DFT results

According to PBE0-D3(BJ), gaseous [Ca(NMe2)2]2 has a shortest Ca-N distance, centre to ligand of 2.173 angstrom, a maximum Ca-N distance between the central atom and its ligands of 2.506 angstrom, an intrinsic atomic orbital (IAO) charge of the central Ca atom of 1.79 e, a QTAIM atomic charge q(Ca) at the central atom of 1.55 e and a distance between the two central atoms of 2.981 angstrom.